First-principles data

With r2SCAN+rVV10, we obtain for Fe single atom on pristine 2D hexagonal bilayer SiO2, free-standing (saddle-point geometry for through-sheet diffusion) an atom–sheet distance, measured from the sheet's mid-plane of 2.13 Å, a Bader charge on the Fe atom of 0.26 e, a Hirshfeld atomic spin moment, Fe of 3.55 Bohr magnetons, a net magnetic moment (spin) of 4 Bohr magnetons, a nearest-neighbour Fe–O distance of 2.48 Å and a nearest-neighbour Fe–Si distance of 2.98 Å.
With r2SCAN+rVV10, we obtain for Cu adatom on free-standing 1H-MoTe2 monolayer with a Mo monovacancy (adsorbed state, relaxed) (remark: this method missed its lab check) an atom–sheet distance, measured from the sheet's mid-plane of 0.00 Å.
Calculations on one Hf atom on free-standing monolayer 1H-MoS2 with a 21.8° tilt boundary of pentagons and heptagons, with S-S bonds (where it lands) with r2SCAN+rVV10 (remark: this method missed its lab check) yield an atom–sheet distance, measured from the sheet's mid-plane of 0.01 Å.
Calculations on one Fe atom on free-standing monolayer 1H-WSe2 with a vacancy of one W and all its six Se neighbours (where it lands) with r2SCAN+rVV10 (remark: this method missed its lab check) yield an atom–sheet distance, measured from the sheet's mid-plane of 0.00 Å.
Calculations on a single Re adatom on freestanding graphene with a divacancy passivated by 4 H atoms, one per edge atom (adsorbed state, relaxed) with r2SCAN+rVV10 (remark: this method missed its lab check) yield an atom–sheet distance, measured from the sheet's mid-plane of 1.59 Å.
With r2SCAN+rVV10, we obtain for one Zn atom on free-standing pristine monolayer 1T-TiS2 (where it lands) (remark: this method missed its lab check) an atom–sheet distance, measured from the sheet's mid-plane of 2.29 Å.
With r2SCAN+rVV10, we obtain for one Na atom on free-standing graphene with a four-atom hole (one C and its three neighbours) (where it lands) (remark: this method missed its lab check) an atom–sheet distance, measured from the sheet's mid-plane of 1.44 Å.
With r2SCAN+rVV10, we obtain for V on free-standing divacancy graphene (saddle-point geometry for through-sheet diffusion) an atom–sheet distance, measured from the sheet's mid-plane of 0.07 Å, a Bader charge on the V atom of 1.60 e, a Hirshfeld atomic spin moment, V of 1.11 Bohr magnetons, a net magnetic moment (spin) of 1 Bohr magnetons, a nearest-neighbour V–C distance of 1.85 Å and a deformation energy, E_def, of the 2D sheet of 2.71 eV.